First-principles data

| crystal | symmetry | case | lab value | method | remark | result |
|---|---|---|---|---|---|---|
| D03-ordered Fe3Al | - | under biaxial strain of +1.2% in the (111) plane | unstrained Fe3Al (Fm-3m): saturation moment per atom = 1.3 μB | r²SCAN | - | net spin moment 1.88 Bohr magnetons per atom |
| N3 Ti2 Y1 | I4/mmm, no. 139 | at 4.5 gigapascals | - | SevenNet-0 (machine-learned potential) | - | average volume per atom 11.2 Å3/atom |
| Hf1 In2 | P4/mmm, no. 123 | - | - | PET-MAD-S 1.6 (machine-learned potential) | - | frequency of the lowest Γ-point optical mode (negative values denote imaginary frequencies) 71.42 cm^-1 |
| Au1 F4 Li1 | I4/mcm, no. 140 | - | - | DD-RSH-CAM | - | computed E_g^dir 7.711 eV |
| CdAlAsS | R3m | - | - | r²SCAN | - | CBM effective mass 0.16 m_e |
| Ge4 Si3 Zr1 | R3m, no. 160 | - | - | rSCAN | doubtful: the gap is so narrow that the bands may be inverted | hole eff. mass (directional harmonic avg.) 0.244 m_e |
| Al2 La1 Y1 | P4/mmm, no. 123 | - | - | LDA | - | electronic density of states near the Fermi level (within about 0.2 eV) 0.475 states/eV per atom |
| Nb2 S3 Se3 Sn1 | P3m1, no. 156 | - | - | rVV10 | - | bulk modulus B 42 GPa |
| Bi1 Ga1 Ge1 | R-3m, no. 166 | - | - | HSE06 | - | average volume per atom 29.0 Å3/atom |
| Al4 As5 Ga1 | Imm2, no. 44 | - | - | r²SCAN | - | computed band gap 1.79 eV |
| InSiTe2S | C2 | at 2 GPa | - | r2SCAN+D3(BJ) | - | computed E_g^dir 1.144 eV |
| BaLaAl2O6 | Fm-3m | - | - | PBEsol | - | average volume per atom 11.2 Å3/atom |